With GGA-PBEsol, we obtain for monoclinic Ag3In2 (space group C2/m) (remark: without LO-TO splitting) a maximum zone-center phonon frequency (no LO-TO splitting) of 190 cm⁻¹.
Calculations on Ca3Nb2O8 (space group R-3m) with MACE-MPA-0 (machine-learned potential) (remark: without LO-TO splitting) yield a maximum zone-center phonon frequency (no LO-TO splitting) of 879 cm⁻¹.
With PET-OMat-S (machine-learned potential), we obtain for orthorhombic CaOsN3 (space group Cmcm) (remark: without LO-TO splitting) a maximum zone-center phonon frequency (no LO-TO splitting) of 1396 cm⁻¹.
Calculations on tetragonal Hf7Si (space group I4/mmm) with MACE-MPA-0 (machine-learned potential) (remark: without LO-TO splitting) yield a maximum zone-center phonon frequency (no LO-TO splitting) of 159 cm⁻¹.